LaF3(0001), ligand transfer F* + HCl → Cl* + HF, which hands Cl to a top La atom (originally bonded to 9 F), 1.33 nm² cell
functional: HSE06-D3(BJ)//r²SCAN+rVV10
remark: r2SCAN+rVV10 missed its lab check on barriers; a more strongly bound state lies off this path
effective barrier including desorption, defined as the largest rise from any state to a later state: 0.46 eV

RuAl(110) with 9.0 F per nm² on its terrace, etch step *RuF4 + *F → RuF5(g) (the Ru is an adatom, and takes F from the terrace), 1.00 nm² cell
functional: rev-vdW-DF2//r²SCAN+rVV10
remark: not checked against measurements; includes a rearrangement of the surface; its electronic state is in doubt; other bonds change too; r2SCAN+rVV10's magnetism here may be an artefact; the open-shell product is less sure
effective barrier including desorption, defined as the largest rise from any state to a later state: 6.15 eV

Si0.5Ge0.5(100)-(2×1), with one H on each dimer atom, etch step (*Ge)(*GeH)(*Si)SiH → the surface without it + SiH2(g) (SiH2 leaving, with its neighbour's H), at the Si that starts bonded to H at 1.49, Si at 2.36, Ge at 2.40 and Ge at 2.45 Å, whose 2.40 Å bond breaks, whose 2.36 Å bond breaks, whose 2.45 Å bond breaks, 1.22 nm² cell
functional: HSE06-D3(BJ)//r²SCAN+rVV10
remark: r2SCAN+rVV10 missed its lab check on barriers; for the first to leave a perfect terrace; one random arrangement of the alloy; other bonds change too; the products lie above the transition state; the saddle covers only part of the step
overall reaction barrier, taken as the greatest climb from any state to a later one on the energy profile including desorption: 5.88 eV

hydroxylated bixbyite In2O3(111) with 3.4 bridging OH/nm², reaction O-H* + ZrCp(NMe2)3 → O-Zr(C5H5)(NMe2)2* + HNMe2 (first ligand exchange), surface supercell of 1.78 nm²
functional: rev-vdW-DF2//r²SCAN+rVV10
remark: r2SCAN+rVV10 missed its lab check on barriers; a barrierless path may exist; the path ends above the lowest product, and the step's own rise may be far lower
energetic span of the reaction path, desorption included (largest rise from any state to a later one): 0.83 eV

fluorinated (010)-oriented beta-phase Ga2O3, fluorine areal density 11.6×10¹⁴ cm⁻², ligand transfer F* + SiHCl(CH3)2 → H* + SiFCl(CH3)2, which hands H to a top Ga atom (originally bonded to 3 F and 2 O), cell area 1.37 nm²
functional: r²SCAN+rVV10
remark: this method missed its lab check on barriers; a more strongly bound state lies off this path; the surface is metastable, as it has a lower form
effective barrier including desorption, defined as the largest rise from any state to a later state: 0.99 eV

H-terminated Ge(111) (one H per surface Ge atom), etch step (*Ge)3GeH + Br(g) → (*Ge)3Ge• + HBr(g) (Br• taking H), in-plane cell area of 1.25 nm²
functional: RPBE//r²SCAN+rVV10
remark: r2SCAN+rVV10 missed its lab check on barriers; no saddle was found; semilocal DFT tends to lower or remove radicals' barriers
overall reaction barrier, taken as the greatest climb from any state to a later one on the energy profile including desorption: 0.02 eV

nitrogen diffusion from below toward the Pt(111) surface, adsorbed nitrogen at 10.6 atoms per nm² (5 per cell), only the most loosely bound atom below the surface, moving from its most favorable site between 2.15 and 4.3 Å deep to the most favorable one at most 2.15 Å deep
functional: BEEF-vdW on rescaled rev-vdW-DF2 geometries
remark: not checked against measurements
overall activation barrier E_a (not ZPE-corrected): 1.74 eV

outward diffusion of C at the ferromagnetic Co(0001) surface, 2.1 C atoms/nm², from its most stable site up to 2.15 Å deep to that on the surface
functional: rev-vdW-DF2
remark: this method missed its lab check
overall activation barrier E_a (not ZPE-corrected): 1.10 eV
ΔE_ZPE (transition state minus initial state): -0.02 eV
attempt frequency at 300 °C: 8.1e+12 s⁻¹